Q: What does r2SCAN ΔSCF give for an O atom (neighbours Zn at 1.98 Å (which has 4 O), Ga at 2.01 Å (5 O), In at 2.14 Å (5 O), In at 2.37 Å (4 O); 2.31 Å from the defect) at an O vacancy with one H 4.0 Å away (charge -1; as H on metal; the missing O was bonded to 2 In and 2 Zn; the metals nearest to the vacant site are In at 1.3 Å, In at 1.7 Å, In at 2.8 Å, Zn at 3.8 Å and Ga at 3.8 Å) in In-Ga-Zn oxide (amorphous, 3:1:2 metal atomic ratio) (remark: not checked against measurements; a learned potential made the glass; metals trap two of the electrons, and in HSE06 such forms are almost never as stable as charge +1; without the cell's charged background, about 0.2 eV higher per unit of positive charge)?
A: The oxygen 1s core-level binding energy minus its mean value in the film without defects is -0.86 eV.

Task: estimate the HSE06 ΔSCF on r2SCAN geometries result for an O atom (neighbours Ga at 1.89 Å (which has 4 O), Ga at 1.89 Å (3 O), In at 2.18 Å (5 O); 2.8 Å from the defect) at interstitial H (charge -1; as H on metal; nearest metals Ga at 1.6 Å, Ga at 2.2 Å, Ga at 2.6 Å, In at 2.8 Å and Ga at 3.1 Å) in amorphous indium gallium oxide with an atomic In:Ga ratio of 1:2 (remark: not checked against measurements; a learned potential made the glass; usually not the lowest form at this charge; without the cell's charged background, about 0.2 eV higher per unit of positive charge).
Answer: oxygen 1s core-level binding energy minus its mean value in the film without defects -0.15 eV

Task: estimate the HSE06 ΔSCF on r2SCAN geometries result for an O atom (neighbours Ga at 1.91 Å (which has 4 O), Zn at 1.96 Å (4 O), Zn at 1.99 Å (4 O), Ga at 2.06 Å (4 O); 2.86 Å from the defect) at interstitial H (charge -1; as H on metal; nearest metals Ga at 1.6 Å, Zn at 2.1 Å, Ga at 2.3 Å, Ga at 2.9 Å and Ga at 3.1 Å) in amorphous gallium zinc oxide with an atomic Ga:Zn ratio of 2:1 (remark: not checked against measurements; a learned potential made the glass; usually not the lowest form at this charge; includes a lasting rearrangement of the glass; without the cell's charged background, about 0.2 eV higher per unit of positive charge).
Answer: oxygen 1s core-level binding energy minus its mean value in the film without defects -0.11 eV

Task: estimate the r2SCAN ΔSCF result for an O atom (neighbours Ga at 1.91 Å (which has 5 O), In at 2.06 Å (5 O), In at 2.15 Å (5 O); 3.54 Å from the defect) at an O vacancy (charge 0; the missing O was bonded to 1 In, 2 Ga and 1 Zn; nearest metals Ga at 1.5 Å, Zn at 1.8 Å, In at 2.3 Å, Ga at 2.8 Å and Zn at 3.1 Å) in amorphous In-Ga-Zn oxide (In:Ga:Zn = 1:4:1) (remark: not checked against measurements; a learned potential made the glass).
Answer: oxygen 1s core-level binding energy minus its mean value in the film without defects -1.23 eV

Task: estimate the HSE06 ΔSCF result for an O atom (bonded to 1 H at 0.98 Å and 2 Ga at 1.86 to 1.90 Å; bonded to the added H; 4.2 Å into the amorphous InGaZnO4 from the interface) at a Ga vacancy with added 2 H (charge +2; spin moment 1 μB; 2.3 Å into the amorphous InGaZnO4 from the interface) in a stack of amorphous HfO2 film on amorphous InGaZnO4 (remark: atoms' shifts narrowly missed their lab check; one small model of the interface; the mean of any spin-split line; includes a wider rearrangement of the stack; atoms move off their sites).
Answer: O 1s core-level shift (CLS) referenced to the same atom in the defect-free cell 1.67 eV

Task: estimate the r2SCAN ΔSCF on r2SCAN+rVV10 geometries result for an O atom (bonded to Mo; accepting an H bond from S; one of 2 alike) of intact adsorbed MoO2Cl2 on zinc-blende ZnS(110), with one H2S for each top Zn, a third of them split into SH and H (coverage 0.82 per nm²) (remark: not checked against measurements; the surface is metastable, as it has a lower form; less sure, as electrons probably drifted into a level that the hole pulls down).
Answer: EB(O 1s) − EB(O 1s, O bonded to Mo in MoO2Cl2 gas) -2.53 eV and final-state component ΔE_final of the O 1s shift from O bonded to Mo in MoO2Cl2 gas -1.65 eV

Q: What does LAK ΔSCF on r2SCAN geometries give for an O atom (neighbours Ga at 1.84 Å (which has 4 O), Ga at 1.86 Å (5 O), Ga at 1.93 Å (4 O); 2.46 Å from the defect) at an O vacancy with two H 3.9 and 4.1 Å away (charge 0; as two H on metals; the missing O was bonded to 3 Ga; the metals nearest to the vacant site are Ga at 2.1 Å, Ga at 2.1 Å, Ga at 2.8 Å, Ga at 2.9 Å and Ga at 2.9 Å) in amorphous indium gallium oxide with an atomic In:Ga ratio of 1:5 (remark: not checked against measurements; a learned potential made the glass; includes a lasting rearrangement of the glass)?
A: The oxygen 1s core-level binding energy minus its mean value in the film without defects is -0.30 eV.

Q: What does PBEsol ΔSCF on HSE06 geometries give for an O atom (bonded to 2 Si at 1.62 to 1.65 Å with an angle of 132°; 2.6 Å from the defect's centre; 6.3 Å into the amorphous SiO2 from the interface) at an O vacancy (charge 0; 4.9 Å into the amorphous SiO2 from the interface) in a stack of interface model of monoclinic HfO2(001) on a-SiO2 (remark: atoms' shifts narrowly missed their lab check; one small model of the interface)?
A: The O 1s core-level shift (CLS) referenced to the same atom in the defect-free cell is -0.21 eV, the initial-state contribution to the O 1s core-level shift relative to the same atom without the defect is 0.01 eV and the core-hole screening contribution to the O 1s shift with respect to the same atom in the absence of the defect is -0.22 eV.

Q: What does PBEsol ΔSCF on r2SCAN geometries give for the F-Li pair (F_O–Li_Mg) in MgO (charge 0, atom: O with 1 Li at 2.00 Å and 5 Mg at 2.04 to 2.08 Å, 2.0 Å from the defect) (remark: such values missed their lab check)?
A: The ΔBE(O 1s) vs. defect-free bulk is -0.31 eV.

Q: What does r2SCAN ΔSCF on HSE06 geometries give for an O atom (bonded to 3 Hf at 2.02 to 2.38 Å and 1 Zn at 2.04 Å; 1.4 Å from the defect's centre; 3.5 Å into the amorphous HfO2 from the interface) at an O vacancy (charge +2; 3.1 Å into the amorphous HfO2 from the interface) in a stack of amorphous HfO2 film on amorphous InGaZn4O7 (remark: atoms' shifts narrowly missed their lab check; one small model of the interface; includes a wider rearrangement of the stack)?
A: The O 1s binding energy shift relative to the average inside the defect-free amorphous HfO2 is 0.93 eV.

Q: What does r2SCAN ΔSCF give for an O atom (neighbours Ga at 1.84 Å (which has 4 O), In at 2.08 Å (5 O), In at 2.19 Å (5 O); 2.13 Å from the defect) at an O vacancy (charge +2; the missing O was bonded to 2 In and 1 Ga; nearest metals Ga at 2.0 Å, In at 2.3 Å, In at 2.6 Å, Ga at 2.9 Å and Ga at 3.7 Å) in amorphous indium gallium oxide with an atomic In:Ga ratio of 2:1 (remark: not checked against measurements; a learned potential made the glass; without the cell's charged background, about 0.2 eV higher per unit of positive charge)?
A: The oxygen 1s core-level binding energy minus its mean value in the film without defects is 0.34 eV.

Task: estimate the PBEsol ΔSCF on HSE06 geometries result for an added O atom (bonded to 2 Si at 1.60 to 1.64 Å with an angle of 141°; 0.1 Å into the amorphous SiO2 from the interface) at an N dangling bond (backed by two Si) with O in place of the N (charge 0; 0.1 Å into the amorphous SiO2 from the interface) in a stack of nitrided SiO2 on Si0.75Ge0.25(110) strained to Si (remark: atoms' shifts narrowly missed their lab check; one small model of the interface).
Answer: O 1s binding energy shift relative to the average inside the defect-free amorphous SiO2 -1.07 eV, initial-state O 1s CLS vs. the mean line of the defect-free a-SiO2 interior -0.04 eV and O 1s CLS, screening part (ref. mean line inside defect-free a-SiO2) -1.03 eV

Q: What does HSE06 ΔSCF on r2SCAN geometries give for the Ca-H pair (Ca_Hf–H_i) in monoclinic HfO2 in No. 14 (charge -1, atom: O with 1 H at 0.99 Å, 2 Hf at 2.09 to 2.22 Å and 1 Ca at 2.30 Å, 1.0 Å from the defect) (remark: such values missed their lab check)?
A: The O 1s core-level shift relative to the same site in the perfect crystal is 1.39 eV and the O 1s core-level binding energy shift relative to the average over O sites in the perfect crystal is 1.13 eV.

Task: estimate the r2SCAN ΔSCF result for an O atom (neighbours Ga at 1.81 Å (which has 4 O), Ga at 1.82 Å (4 O), Zn at 2.10 Å (4 O); 2.58 Å from the defect) at interstitial H (charge -1; as H on metal; nearest metals Zn at 1.7 Å, Zn at 1.7 Å, Ga at 3.1 Å, Ga at 3.2 Å and Ga at 3.4 Å) in amorphous gallium zinc oxide with an atomic Ga:Zn ratio of 1:1 (remark: not checked against measurements; a learned potential made the glass; usually not the lowest form at this charge; without the cell's charged background, about 0.2 eV higher per unit of positive charge).
Answer: oxygen 1s core-level binding energy minus its mean value in the film without defects -0.28 eV

Q: What does PBEsol ΔSCF on r2SCAN+rVV10 geometries give for an O atom (in GeH3O3; bonded to 2 O) of the adsorbed product of the step O-GeH3* + O3 → O-GeH2(OOOH)* (earlier: Ge2H6 binds at O-H and loses GeH3 as GeH4; GeH3 = germyl) on α-cristobalite SiO2(101) surface with 4.9 single silanol groups per nm² (coverage 0.61 per nm²) (remark: not checked against measurements; the product may have lower forms; less sure, as electrons probably drifted into a level that the hole pulls down)?
A: The O 1s core-level shift relative to O bonded to 2 O in gas-phase O3 is -6.20 eV.

Q: What does HSE06 ΔSCF on r2SCAN geometries give for an O atom (of a hydroxyl; neighbours Zn at 2.00 Å (which has 4 O), Zn at 2.01 Å (4 O), Zn at 2.07 Å (5 O); H at 0.968 Å; 0.97 Å from the defect) at an O vacancy holding two H (charge +2; as one H on metal and a hydroxyl; the missing O was bonded to 3 In and 1 Zn; nearest metals Zn at 1.7 Å, In at 2.0 Å, In at 2.6 Å, In at 3.0 Å and In at 3.6 Å) in amorphous In-Zn oxide (In:Zn = 1:3) (remark: a learned potential made the glass; without the cell's charged background, about 0.2 eV higher per unit of positive charge)?
A: The oxygen 1s core-level binding energy minus its mean value in the film without defects is 2.19 eV.